Simulation summary

## beta-silicon carbide, C interstitial, total magnetization (μB): 1 for q = +1, 2 for q = 0
DFT-HSE06 results
remark: the spin is unsure; such values missed their lab check
emission width at 0 K (hole capture at charge 0): 0.45 eV